Simulation summary

crystal & case & functional & remark & stable charge with the Fermi level at the VBM of bixbyite In2O3 [e] & stable charge with the Fermi level at the CBM of bixbyite In2O3 [e] \\
\hline
O vacancy near the interface of a-Al$_{2}$O$_{3}$ on In$_{2}$O$_{3}$(001) in the bixbyite (Ia-3) structure & a-Al$_{2}$O$_{3}$ side, 0.1 Å from interface 1, local coordination 2 Al + 2 In & TASK & one site in one model; shallow levels aren't counted; a nearby site is lower; a lower state of another sort isn't counted; includes a wider rearrangement of the stack; a lower structure may be missing & 2 & 0.00 \\